First-principles data

OH-terminated amorphous SiO$_2$ (4.1 OH nm⁻²), reaction O-H* + Ru(tmm)(CO)3 → O-Ru(CO)3(tmm·H)* (Ru(tmm)(CO)3 = tricarbonyl(trimethylenemethane)ruthenium) at a full inhibitor layer of butyltrihydroxysilane (bound by Si(nBu)(OH)3 + H* → SiC4H11O2* + H2O; 2.8 per nm²), less one molecule per cell,, in-plane cell area 1.45 nm², pressure of the gas 10 Pa by transition-state theory on rev-vdW-DF2//r2SCAN+rVV10 (remark: not checked against measurements; one patch of a glass that a learned potential made; the product can fall back, so it assumes a further step that takes 1 s; the slab has a lower form; with estimated vibrations) → log10 of the site-normalized net reaction rate in s⁻¹ at 150 °C, with competing channels neglected -10.8, log10 of the site-normalized net reaction rate in s⁻¹ at 250 °C, with competing channels neglected -11.5, log10 of the site-normalized net reaction rate in s⁻¹ at 350 °C, with competing channels neglected -11.9
amorphous InGaZnO4 of low density (5.53 g/cm³), O atom (bonded to 2 Ga and 1 Zn; 2.84 Å from the defect) at an O vacancy (charge +2; the missing O was bonded to 2 In and 1 Ga; nearest metals In at 2.1 Å, In at 2.5 Å, Ga at 2.6 Å, Ga at 3.2 Å and Zn at 3.6 Å) by LAK on r2SCAN geometries (remark: such values missed their lab check; a learned potential made the glass; includes a lasting rearrangement of the glass) → ¹⁷O quadrupole coupling constant (C_Q) 3.60 MHz